First-principles data

| compound | space group | theory | remark | result |
|---|---|---|---|---|
| NaBaHfBiO₆ | F4̄3m | DFT (PBE) | - | enthalpy of formation -2.2 eV/atom |
| TaN | P-62m | PW91 | - | electronic density of states near the Fermi level (within about 0.2 eV) 0.100 states/eV per atom |
| Ga2AlPAs2 | P3m1 | PET-OMat-S (machine-learned potential) | without LO-TO splitting | ω_max(Γ) 414 cm-1 |
| Ti₂SiGe | C2/m | DFT (PBE) | - | length of lattice vector a 4.438 Å; cell parameter along the b axis 3.679 Å; length of lattice vector c 7.599 Å; mass per unit volume 5.281 g/cm^3; mean nearest-neighbour distance 2.618 Å; β angle of the conventional unit cell 95.30 degrees |